Calculations on hexagonal Sn$_{3}$CuAu$_{2}$ (P6$_{3}$/mcm, No. 193) (under biaxial strain of +1% in the (0001) plane) with PET-MAD-S 1.6 (machine-learned potential) yield an E(ε) − E(0) of 1.671 meV per atom and an avg. in-plane stress (+ = tension) of 1.229 GPa.

Calculations on tetragonal Bi$_{6}$SrBa (P4/mmm, No. 123) (uniaxially strained by -2% along [100]) with PET-OMAD-S (machine-learned potential) yield an E(ε) − E(0) of 1.411 meV per atom and a uniaxial normal stress (compression negative) of -0.709 GPa.

With CHGNet 0.3.0 (machine-learned potential), we obtain for CuAu-ordered GaInSb$_{2}$ (applied [110]–[001] shear of +3.6%) an E(ε) − E(0) of -0.311 meV per atom and a shear stress of -0.060 GPa.

With GGA-PBEsol, we obtain for tetragonal BiTaNa$_{2}$O$_{6}$ (P4/mmm, No. 123) (uniaxially strained by -2% along [100]) an E(ε) − E(0) of 5.756 meV per atom and a uniaxial normal stress (compression negative) of -7.394 GPa.

With GGA-PBEsol, we obtain for trigonal Ga$_{2}$InSc$_{3}$N$_{6}$ (P3m1, No. 156) (under biaxial strain of -3.6% in the (0001) plane) an E(ε) − E(0) of 46.07 meV per atom and an avg. in-plane stress (+ = tension) of -20.16 GPa.

With GGA-PBEsol, we obtain for rhombohedral HfGe$_{4}$SiN$_{8}$ (R3m, No. 160) (under biaxial strain of -0.8% in the (10$\bar{1}$0) plane) an E(ε) − E(0) of 1.884 meV per atom and an avg. in-plane stress (+ = tension) of -3.621 GPa.

Calculations on hexagonal MoSeTe (P$\bar{6}$m2, No. 187) (-4.5% equibiaxial strain in (0001), other strain components zero) with rVV10 yield an E(ε) − E(0) of 57.13 meV per atom and an avg. in-plane stress (+ = tension) of -9.481 GPa.

Calculations on tetragonal NbHfC$_{2}$ (P4/mmm, No. 123) (under biaxial strain of +1.6% in the (100) plane) with PET-MAD-S 1.6 (machine-learned potential) yield an E(ε) − E(0) of 9.986 meV per atom and an avg. in-plane stress (+ = tension) of 8.264 GPa.

Calculations on wurtzite AlSb (P63mc) (-0.5% biaxial strain in the (11-20) plane) with SevenNet-l3i5 (machine-learned potential) yield an E(ε) − E(0) of 0.338 meV per atom and an avg. in-plane stress (+ = tension) of -0.360 GPa.

With PET-OMat-S (machine-learned potential), we obtain for rhombohedral Cr$_{3}$Li$_{2}$TeO$_{8}$ (R$\bar{3}$m, No. 166) (under biaxial strain of +1.5% in the (10$\bar{1}$0) plane) an E(ε) − E(0) of 3.557 meV per atom and an avg. in-plane stress (+ = tension) of 3.341 GPa.

With DFT-LDA, we obtain for AlB2N3 (P63mc) (+1% biaxial strain in the (0001) plane, other dimensions held) an E(ε) − E(0) of 3.115 meV per atom and an avg. in-plane stress (+ = tension) of 7.112 GPa.

Calculations on ilmenite-type SnMnO$_{3}$ (under biaxial strain of -3% in the (0001) plane) with rigid-ion Morse (force field) yield an E(ε) − E(0) of 21.81 meV per atom and an avg. in-plane stress (+ = tension) of -9.930 GPa.

Calculations on monoclinic CrMo$_{2}$NbN$_{4}$ (P2/m, No. 10) (+2.25% strain along the [100] axis, no transverse cell relaxation) with PET-OMat-S (machine-learned potential) yield an E(ε) − E(0) of 6.803 meV per atom and a uniaxial normal stress (compression negative) of 9.551 GPa.

With GFN1-xTB (tight binding), we obtain for monoclinic GeSi$_{2}$N$_{4}$ (Pm, No. 6) (+3% strain along the [010] axis, no transverse cell relaxation) an E(ε) − E(0) of 10.84 meV per atom and a uniaxial normal stress (compression negative) of 9.562 GPa.

With r²SCAN, we obtain for rhombohedral Pb$_{5}$Mg$_{3}$S$_{7}$Se (R3m, No. 160) (under biaxial strain of +0.8% in the (0001) plane) an E(ε) − E(0) of 0.861 meV per atom and an avg. in-plane stress (+ = tension) of 0.776 GPa.

With GGA-PBE, we obtain for orthorhombic Ti$_{3}$SrBa$_{2}$O$_{9}$ (Cmmm, No. 65) (+2.4% strain along the [100] axis, no transverse cell relaxation) an E(ε) − E(0) of 6.602 meV per atom and a uniaxial normal stress (compression negative) of 7.016 GPa.